Simulation summary

crystal  symmetry  system  experiment  theory  remark  result
NaLaZr2O6  Cmmm  -  -  DFT (PBE)  -  arithmetic mean of the Voigt and Reuss shear moduli 86.82 GPa; polycrystalline Young's modulus (Hill) 217.1 GPa; νH 0.250; polycrystalline P-wave velocity 7.027 km/s; isotropic aggregate VS 4.056 km/s; Debye temperature from elastic constants 558.2 K
Sn6C5Ge  R3, No. 146  -  -  PET-MAD-S 1.6 (machine-learned potential)  -  arithmetic mean of the Voigt and Reuss shear moduli 65.29 GPa; polycrystalline Young's modulus (Hill) 163.3 GPa; C11 208.9 GPa; C12 74.11 GPa; C13 46.12 GPa; C33 232.7 GPa
ordered ZnSe0.5Te0.5  P-4m2, No. 115  -  -  Stillinger-Weber (force field)  -  arithmetic mean of the Voigt and Reuss shear moduli 31.72 GPa; polycrystalline Young's modulus (Hill) 83.41 GPa; energy per atom referenced to the R3m structure -7.89 meV atom⁻¹; νH 0.315; polycrystalline P-wave velocity 4.637 km/s; isotropic aggregate VS 2.410 km/s
Ag9In2Bi  P2/m, No. 10  -  -  MACE-MPA-0 (machine-learned potential)  doubtful  arithmetic mean of the Voigt and Reuss shear moduli 15.87 GPa; polycrystalline Young's modulus (Hill) 44.10 GPa; νH 0.390; polycrystalline P-wave velocity 2.989 km/s; isotropic aggregate VS 1.271 km/s; Debye temperature from elastic constants 157.9 K
Sr2ZrRuO6  P4/mmm  -  -  MACE-MPA-0 (machine-learned potential)  not the ground state  arithmetic mean of the Voigt and Reuss shear moduli 74.10 GPa; polycrystalline Young's modulus (Hill) 191.9 GPa; C11 279.3 GPa; C12 92.00 GPa; C13 90.90 GPa; C33 299.4 GPa
Al2PAs  Pmn21  -  -  GFN1-xTB (tight binding)  -  arithmetic mean of the Voigt and Reuss shear moduli 33.44 GPa; polycrystalline Young's modulus (Hill) 86.36 GPa; νH 0.291; Vickers hardness (empirical model) 5.050 GPa; polycrystalline P-wave velocity 6.056 km/s; isotropic aggregate VS 3.288 km/s
MgSnP2  P3m1, No. 156  -  -  revPBE  doubtful  arithmetic mean of the Voigt and Reuss shear moduli 21.21 GPa; polycrystalline Young's modulus (Hill) 55.41 GPa; C11 84.05 GPa; C12 43.13 GPa; C13 23.44 GPa; C33 83.22 GPa
ZB gallium(III) arsenide  -  -  shear modulus 47 GPa (polycrystal, 298 K), Young's modulus 117 GPa, C11 119.1 GPa, C12 53.2 GPa (zincblende, single crystal, pure), C44 59.6 GPa (zincblende), Poisson's ratio 0.29 (sphalerite)  PET-OMAD-S (machine-learned potential)  -  arithmetic mean of the Voigt and Reuss shear moduli 37.47 GPa; polycrystalline Young's modulus (Hill) 93.96 GPa; C11 96.98 GPa; C12 46.94 GPa; C44 49.12 GPa; νH 0.254
Co3Ni2Ag  P-3m1  -  -  SevenNet-l3i5 (machine-learned potential)  -  arithmetic mean of the Voigt and Reuss shear moduli 66.37 GPa; polycrystalline Young's modulus (Hill) 177.5 GPa; C11 344.0 GPa; C12 159.8 GPa; C13 84.64 GPa; C33 303.2 GPa
ZnSc2S2Se2  Cmm2, No. 35  -  -  SevenNet-0+D3(BJ) (machine-learned potential)  -  arithmetic mean of the Voigt and Reuss shear moduli 11.69 GPa; polycrystalline Young's modulus (Hill) 31.79 GPa; νH 0.360; polycrystalline P-wave velocity 3.915 km/s; isotropic aggregate VS 1.831 km/s; Debye temperature from elastic constants 208.0 K
CuPt-ordered GaP0.5As0.5  R3m, No. 160  -  -  DFT (PBEsol)  -  arithmetic mean of the Voigt and Reuss shear moduli 48.10 GPa; polycrystalline Young's modulus (Hill) 119.4 GPa; C11 149.4 GPa; C12 45.16 GPa; C13 36.06 GPa
Zn6S3SeTe2  Pmm2, No. 25  -  -  Stillinger-Weber (force field)  -  arithmetic mean of the Voigt and Reuss shear moduli 31.09 GPa; polycrystalline Young's modulus (Hill) 83.44 GPa; νH 0.342; polycrystalline P-wave velocity 5.150 km/s; isotropic aggregate VS 2.523 km/s; Debye temperature from elastic constants 295.3 K
HfSe2 (hafnium diselenide)  Pa-3, No. 205  -  -  rev-vdW-DF2  -  arithmetic mean of the Voigt and Reuss shear moduli 34.64 GPa; polycrystalline Young's modulus (Hill) 92.29 GPa; ΔE vs. 1T structure 318.0 meV atom⁻¹; νH 0.332; polycrystalline P-wave velocity 4.182 km/s; isotropic aggregate VS 2.096 km/s
LaSb2As3  P-6m2, No. 187  -  -  PET-OMAD-S (machine-learned potential)  -  arithmetic mean of the Voigt and Reuss shear moduli 25.06 GPa; polycrystalline Young's modulus (Hill) 66.46 GPa; C11 79.26 GPa; C12 54.09 GPa; C13 49.33 GPa; C33 115.0 GPa
wurtzite CdTe  P63mc  started as wurtzite  CdTe (F-43m): shear modulus 14.2 GPa, Young's modulus 38.1 GPa (literature aggregate value)  DFT (PBEsol)  -  arithmetic mean of the Voigt and Reuss shear moduli 13.72 GPa; polycrystalline Young's modulus (Hill) 37.06 GPa; C11 60.55 GPa; C12 34.23 GPa; C13 27.91 GPa
ordered InP0.875As0.125  Cm, No. 8  -  -  PET-OMAD-S (machine-learned potential)  -  arithmetic mean of the Voigt and Reuss shear moduli 25.83 GPa; polycrystalline Young's modulus (Hill) 67.19 GPa; νH 0.301; Vickers hardness (empirical model) 3.900 GPa; polycrystalline P-wave velocity 4.319 km/s; isotropic aggregate VS 2.306 km/s